[r2SCAN+SOC] SrLa2Se4 in I-42d, electrons: S (900 K, doping 1e+18 cm⁻³) = -754 μV K⁻¹, S (900 K, doping 1e+19 cm⁻³) = -557 μV K⁻¹, S (900 K, doping 1e+20 cm⁻³) = -362 μV K⁻¹, S (900 K, doping 1e+21 cm⁻³) = -185 μV K⁻¹